Simulation summary

α-cristobalite SiO2(101) slab with single (Q3) silanols at a coverage of 4.9 nm⁻², N atom (in C8H26N4Zr; bonded to 2 C and Zr; one of 2 alike) of reacted Zr(NMe2)4 (turned into C8H26N4Zr (with H2 from the slab, on O)), coverage 0.61 per nm² by HSE06 ΔSCF on r²SCAN+rVV10 geometries (remark: not checked against measurements; other products may be lower) -> ΔBE(N 1s) relative to N bound to 2 C and Zr in Zr(NMe2)4(g) 0.60 eV
alpha-GaN, pair made of N-site As and N-site As, charge 0, atom: N with 4 Ga at 1.91 to 1.95 Å, 3.4 Å from the defect by PBEsol ΔSCF on r²SCAN geometries (remark: such values missed their lab check) -> E_B(N 1s) − E_B(N 1s, perfect crystal) -0.11 eV
β-Si3N4 in P6_3/m, Si-site Ta, charge +1, atom: N with 2 Si at 1.75 Å and 1 Ta at 1.92 Å, 1.9 Å from the defect by r²SCAN ΔSCF (remark: such values missed their lab check) -> N 1s core-level shift relative to the same site in the perfect crystal 0.69 eV, N 1s XPS chemical shift vs. the mean of all nitrogen sites in the defect-free crystal 0.79 eV, N 1s initial-state CLS vs. the equivalent site in defect-free bulk 1.08 eV, final-state contribution to the N 1s core-level shift relative to the same site in the perfect crystal -0.39 eV
monoclinic HfO2, pair made of Hf-site Al and O-site N, charge +2, on the O site with 3 Hf at 2.04 to 2.14 Å, atom: N with 2 O at 1.43 to 1.47 Å, 1 Al at 1.89 Å and 1 Hf at 2.43 Å, part of the defect by r²SCAN ΔSCF (remark: such values missed their lab check) -> N 1s binding energy minus that of nitrogen substituting for oxygen in charge state -1 6.08 eV, initial-state contribution to the N 1s core-level shift relative to substitutional N on the O site in charge state -1 5.39 eV, final-state relaxation contribution to the N 1s BE shift (reference: N on the O sublattice at charge -1) 0.69 eV
hydroxylated α-Al2O3(0001) surface with 15.3 bridging OH groups per nm², N atom (in C12H30HfN3; bonded to 2 C and Hf; one of 3 alike) of the adsorbed product of the step O-H* + Hf(NEt2)4 → O-Hf(NEt2)3* + HNEt2, coverage 0.73 per nm² by HSE06 ΔSCF on r²SCAN+rVV10 geometries (remark: not checked against measurements; the product may have lower forms) -> core-level N 1s binding-energy shift (relative to N bonded to 2 C and Hf in gaseous Hf(NEt2)4) -1.42 eV
SiO2/Si3N4, N atom (bonded to 1 H at 1.01 Å and 2 Si at 1.70 to 1.74 Å; 5.1 Å from the defect's centre; 2.9 Å into the amorphous Si3N4 from the interface) at an N vacancy (charge -3; 5.8 Å into the amorphous Si3N4 from the interface) in a stack by HSE06 ΔSCF (remark: atoms' shifts narrowly missed their lab check; one small model of the interface; atoms move off their sites) -> defect-induced shift in the N 1s binding energy of the same atom -0.65 eV
(0001) face of ruthenium with 25% of its hcp hollows filled by oxygen in a 2×2 superstructure, N atom (in C6H18HfN3; bonded to 2 C and Hf; one of 2 alike) of the adsorbed product of the step Hf(NMe2)4 → Hf(NMe2)3* + NMe2*, coverage 0.99 per nm² by PBEsol ΔSCF on r²SCAN+rVV10 geometries (remark: not checked against measurements; the product may have lower forms; the hole is probably overscreened in this small cell) -> vacuum-referenced N 1s binding-energy shift (work function of the adsorbate-free surface added) vs. N bonded to 2 C and Hf in gas-phase tetrakis(dimethylamino)hafnium 0.05 eV
wurtzite AlN in P6_3mc, N-site Ge, charge -1, atom: N with 4 Al at 1.85 to 1.90 Å, 3.2 Å from the defect by HSE06 ΔSCF on r²SCAN geometries (remark: such values missed their lab check) -> E_B(N 1s) − E_B(N 1s, perfect crystal) -0.72 eV
Si(100)-p(2×2) (clean, buckled dimers), N atom (bonded to 2 H and C, and to Si of the surface) of intact adsorbed MeNH2, coverage 0.85 per nm² by r²SCAN ΔSCF on r²SCAN+rVV10 geometries (remark: not checked against measurements) -> core-level N 1s binding-energy shift (relative to N bonded to 2 H and C in gaseous MeNH2) 1.51 eV, initial-state part of the N 1s shift (relative to N bonded to 2 H and C in gaseous MeNH2) 4.23 eV, final-state (screening) part of the N 1s shift (relative to N bonded to 2 H and C in gaseous MeNH2) -2.72 eV